Calculated properties

When oxygen trapped by the boron vacancy in niobium diboride (P6/mmm, No. 191) (O neighboring 1 B, incl. B vacancy formation, μ_O from O₂(g), μ_B from pure B) is calculated with DFT-r2SCAN (remark: not checked against measurements; the real crystal is probably full of vacancies, unlike this ideal one), the solution energy (without zero-point energy) is 0.84 eV and the solution energy (with zero-point energy) is 0.87 eV.
We ran PBEsol on r²SCAN geometries on a La-on-Pd substitution in palladium silicide (P6̄2m, No. 189) (lowest-energy inequivalent site, rich limits bounded by the elemental phases or spontaneous vacancy formation, competing compounds not considered) (remark: not checked against measurements) and found that its solution energy (Pd-rich, La from bulk La) is 0.60 eV and its solution energy (Si-rich, La from bulk La) is -0.55 eV.
We ran DFT-r2SCAN on an Os-on-Hf substitution in hafnium mononitride (Fm3̄m, No. 225) (rich limits from the elemental reference phases or the onset of spontaneous vacancy formation, neglecting secondary compound phases) (remark: not checked against measurements) and found that its solution energy (Hf-rich, Os from bulk Os) is 5.00 eV and its solution energy (N-rich, Os from bulk Os) is 4.12 eV.
We ran PBEsol on r²SCAN geometries on a La-on-vanadium substitution in vanadium aluminum carbide (P6₃/mmc, No. 194) (remark: not checked against measurements) and found that its solution energy (against bulk La and bulk V) is 5.02 eV.
When a Rh-on-Zr substitution in zirconium diboride (P6/mmm, No. 191) is calculated with DFT-r2SCAN (remark: not checked against measurements; may not be converged with the cell's size), the solution energy (against bulk Rh and bulk Zr) is 4.73 eV.
We ran HSE06 on r²SCAN geometries on an extra Sr atom in amorphous sp²-bonded BN (charge +2, Fermi level at mid-gap, mean over cells' lowest sites) (remark: not checked against measurements; the glass is a bond-switching model; the glass settled further in some cells) and found that its solution energy (against a free Sr atom) is -4.23 eV.
We ran PBE0-D3(BJ) on r²SCAN+rVV10 geometries on one NH3 molecule in amorphous phase of TiSi₂O₆ (at the minimum-energy site of one simulation cell, centre 2.3 Å from the closest atom of the guest-free glass, closest contact H···O = 1.78 Å) (remark: not checked against measurements; a learned potential made the glass; bonds of the glass change; counted from a lower form of the glass) and found that its solution energy (from the free gas, negative if bound) is -1.34 eV.
We ran RPBE on r²SCAN geometries on Ta on Ti's site in TiSi2 (Cmcm) (remark: not checked against measurements) and found that its solution energy (against bulk Ta and bulk Ti) is 0.68 eV.
We ran DD-PBE0 on r²SCAN geometries on an extra Fe atom in organosilicate glass (SiCOH) whose bridges are one-quarter CH₂ (q = +1 e, Fermi level in mid-gap, arithmetic mean over the global-minimum sites of the cells) (remark: not checked against measurements; the glass is a bond-switching model) and found that its solution energy (against a free Fe atom) is -0.84 eV.
When a Rh-on-Ni substitution in dinickel silicide (Pnma, No. 62) (lowest-energy inequivalent site) is calculated with optB86b-vdW on r²SCAN geometries (remark: not checked against measurements), the solution energy (against bulk Rh and bulk Ni) is -0.32 eV.
We ran DFT-r2SCAN on a Ge-on-C substitution in niobium(IV) carbide (Fm3̄m, No. 225) (rich limits from the elemental reference phases or the onset of spontaneous vacancy formation, neglecting secondary compound phases) (remark: not checked against measurements) and found that its solution energy (Nb-rich, Ge from bulk Ge) is 3.66 eV and its solution energy (C-rich, Ge from bulk Ge) is 3.73 eV.
When P in an interstitial position in tantalum metal (Im3̄m, No. 229) (most favorable position, P 6-fold coordinated by Ta, with respect to P in gaseous P2) is calculated with r²SCAN+rVV10 on rescaled r²SCAN geometries (remark: not checked against measurements), the solution energy (without zero-point energy) is -0.98 eV and the solution energy (with zero-point energy from r2SCAN) is -0.93 eV.